DFT results

Q: What does DFT (r2SCAN) give for Ca$_{3}$Fe$_{4}$Ge$_{4}$ (space group I$\bar{4}$3m)?
A: The calculated band gap is 0.00 eV.

Task: estimate the DFT (r2SCAN) result for Y$_{17}$Al$_{12}$ (space group I$\bar{4}$3m).
Answer: interband ε2 (3 eV) 13 and interband ε2 (5 eV) 6.1